First-principles data

a-Si3N4 surface bearing 4.3 NH2 groups and 4.3 NH groups per nm², reaction N-H* + Hf(MeCp)2Me(OMe) → N-Hf(MeCp)2(OMe)* + CH4 (Hf(MeCp)2Me(OMe) = methoxo(methyl)bis(methylcyclopentadienyl)hafnium) at a full inhibitor layer of acetic acid (bound by AcOH + NH2* → C2H3O2* + NH3; 4.3 per nm²), less one molecule per cell,, 1.16 nm² cell by r²SCAN+rVV10 (remark: a spectator ligand has slipped on or left its metal; one patch of a glass that a learned potential made; the slab has a lower form) => Bader charge of the reacting N atom at the transition state -2.12 e, Bader charge of the reacting H atom at the transition state 0.37 e, Bader charge of the reacting Hf atom at the transition state 2.37 e, Bader charge of the reacting C atom at the transition state -0.47 e
bare Cu(111), reaction toluidine → C7H8N* + H* (by N-H scission; toluidine = p-toluidine), 0.88 nm² cell by r²SCAN+rVV10 => Bader charge of the reacting N atom at the transition state -1.12 e, Bader charge of the reacting H atom at the transition state -0.03 e
α-cristobalite SiO2(101) with 4.9 single Si-OH groups per nm², etch step (*NH)2(*O)SiF + HCl(g) → (*NH)(*O)SiClF···*NH2 (HCl adding across the Si-N back bond; NH in place of two of the site's O neighbours), 1.63 nm² cell by r²SCAN+rVV10 (remark: the saddle covers only part of the step) => Bader charge of the reacting N atom at the transition state -1.71 e, Bader charge of the reacting Si atom at the transition state 3.26 e, Bader charge of the reacting Cl atom at the transition state -0.74 e, Bader charge of the reacting H atom at the transition state 0.46 e
clean GaN(000-1)-(2×2) with Ga adatoms, reaction Ga(CH3)3(g) → Ga(CH3)2* + CH3* (dissociative adsorption; Ga(CH3)2 goes to the N rest atom and CH3 to the Ga adatom) at an adatom and the nearest rest atom (bare Ga and bare N), 1.05 nm² cell by r²SCAN+rVV10 => Bader charge of the reacting N atom at the transition state -1.64 e, Bader charge of the reacting C atom at the transition state -0.53 e
H-covered Al0.25Ga0.75N(0001) surface with (2×2) periodicity and N adatoms, reaction Mg(C5H5)2(g) + H* → MgC5H5* + C5H6(g) (exchange with a surface group; the molecule's C atom bonds to the surface group's H atom, and the rest of the molecule stays on the surface) at a surface N adatom, 1.04 nm² cell by r²SCAN+rVV10 (remark: one random arrangement of the alloy; the saddle covers only a later part of the step) => Bader charge of the reacting N atom at the transition state -1.86 e, Bader charge of the reacting H atom at the transition state 0.29 e, Bader charge of the reacting Mg atom at the transition state 1.71 e
clean ruthenium (0001) surface, reaction [C5H7N2]* + Ru(tmm)(CO)3 → [C5H7N2]Ru(tmm)(CO)2* + CO (Ru(tmm)(CO)3 = tricarbonyl(trimethylenemethane)ruthenium) at a full inhibitor layer of 1,3-dimethylimidazol-2-ylidene (bound by IMe → C5H7N2* + ½ H2; 3.8 per nm²), less one molecule per cell,, 1.57 nm² cell by r²SCAN+rVV10 => Bader charge of the reacting N atom at the transition state -1.30 e, Bader charge of the reacting Ru atom at the transition state 0.82 e, Bader charge of the reacting C atom at the transition state 0.40 e
bare Mo(110), reaction Mo(MeCp)(CO)2(NO) → Mo(MeCp)(CO)2* + NO* (Mo(MeCp)(CO)2(NO) = dicarbonyl(methylcyclopentadienyl)(nitrosyl)molybdenum), 1.12 nm² cell by r²SCAN+rVV10 => Bader charge of the reacting N atom at the transition state -0.76 e
AlN(0001), with NH2 on three in four of the top Al atoms and NH3 on the rest, reaction Mo(cht)(CO)3 → Mo(cht)(CO)2* + CO (Mo(cht)(CO)3 = tricarbonyl(cycloheptatriene)molybdenum), 1.00 nm² cell by r²SCAN+rVV10 (remark: the polar slab has an unscreened field) => Bader charge of the reacting N atom at the transition state -1.53 e, Bader charge of the reacting Mo atom at the transition state 1.34 e, Bader charge of the reacting C atom at the transition state 1.07 e
amorphous Si2N2O with 1.7 NH2, 3.4 OH and 3.4 NH per nm², reaction N-H* + Si2H6 → N-SiH3* + SiH4, 1.18 nm² cell by r²SCAN+rVV10 (remark: one patch of a glass that a learned potential made; the slab has a lower form) => Bader charge of the reacting N atom at the transition state -1.76 e, Bader charge of the reacting H atom at the transition state 0.45 e